- GaTi₂C (space group R3̄m, #166): PET-MAD-S 1.6 (machine-learned potential) elastic stiffness c44 91.03 GPa, ν_VRH 0.212, isotropic aggregate VP 7.081 km s⁻¹, speed of sound (shear waves, polycrystal) 4.280 km s⁻¹, Debye temperature from elastic constants 589.7 K
- LiFeTi2O6 (space group R3): MACE-MPA-0 (machine-learned potential) (remark: not the ground state) elastic stiffness c44 46.64 GPa, ν_VRH 0.302, isotropic aggregate VP 7.314 km s⁻¹, speed of sound (shear waves, polycrystal) 3.894 km s⁻¹, Debye temperature from elastic constants 593.1 K
- Mn2CoNi9 (space group P-3m1): MACE-MPA-0 (machine-learned potential) elastic stiffness c44 87.73 GPa, ν_VRH 0.285, isotropic aggregate VP 6.213 km s⁻¹, speed of sound (shear waves, polycrystal) 3.409 km s⁻¹, Debye temperature from elastic constants 504.6 K
- PtCo2Pd (space group P4mm): PET-OMat-S (machine-learned potential) elastic stiffness c44 102.0 GPa, ν_VRH 0.311, isotropic aggregate VP 4.772 km s⁻¹, speed of sound (shear waves, polycrystal) 2.501 km s⁻¹, Debye temperature from elastic constants 351.7 K